Simulation summary

GGA-PBEsol predicts that Hf2NZr [Cmmm] has a compression modulus of 144 GPa. PET-MAD-S 1.6 (machine-learned potential) predicts that Al6HfIn4Ti [I-42m] has a compression modulus of 79 GPa. MACE-MPA-0 (machine-learned potential) gives AgCuIn2Ni2 [P3m1] a compression modulus of 111 GPa. r²SCAN gives CaFe4Ge4La [P4/mmm] a compression modulus of 92 GPa.